Calculated properties

According to r²SCAN, the (Cl_O–F_O) defect complex in monoclinic ZrO2 [#14] (q = 0, 3-fold coordinated O site, host O–Zr bond lengths 2.05–2.16 Å) (remark: such values missed their lab check) has an initial-state O 1s BE shift vs. pristine bulk (one atom at 3.7 Å from the defect center, lower-valued of 2 distinct environments there) of 0.08 eV, an initial-state chemical shift of the oxygen 1s binding energy, referenced to the perfect lattice, for the atom with the higher value of 2 distinct kinds lying 3.7 Å from the centre of the defect of 0.19 eV, an initial-state O 1s core-level shift ΔEB with respect to the perfect crystal for the atom at 4.0 Å from the defect centre of 0.00 eV and an initial-state O 1s core-level shift ΔEB with respect to the perfect crystal for the atom at 5.6 Å from the defect centre of 0.37 eV.
At the r²SCAN level, the (Al_Ge–P_Ge) defect complex in α-quartz GeO2 (in the q = 0 charge state) (remark: such values missed their lab check) shows an initial-state O 1s core-level shift ΔEB with respect to the perfect crystal for the atom at 0.6 Å from the defect centre of -0.04 eV, an initial-state O 1s core-level shift ΔEB with respect to the perfect crystal for the atom at 2.1 Å from the defect centre of 0.83 eV, an initial-state O 1s core-level shift ΔEB with respect to the perfect crystal for the atom at 2.3 Å from the defect centre of -1.28 eV, an initial-state O 1s core-level shift ΔEB with respect to the perfect crystal for the atom at 2.6 Å from the defect centre of 0.90 eV, an initial-state O 1s core-level shift ΔEB with respect to the perfect crystal for the atom at 2.7 Å from the defect centre of -1.26 eV and an initial-state O 1s core-level shift ΔEB with respect to the perfect crystal for the atom at 2.8 Å from the defect centre of 0.90 eV.